Calculated properties

r²SCAN run on CeRuSi (P4/nmm) (remark: the magnetic order is undecided) finished: magnetic moment = 0.42 μB/atom
r2SCAN+rVV10 run on KLaO₂ (P4/nmm) finished: magnetic moment = 0.00 μB/atom